Calculated properties

Formula, Space group, Method, E(VB) − E(VB−1) [eV]
DyLi₄S₈Y₃, "R3̄m, rhombohedral", DFT (r2SCAN), 0.07